Calculated properties

O1 S5 Sb1 Sc1 Zn2 (P1, No. 1) by LDA (remark: doubtful: it includes the strain energy of another functional's geometry) → enthalpy of mixing ΔH_mix from the R3 end members ScZn2SbO6 and ScZn2SbS6 31.84 meV per atom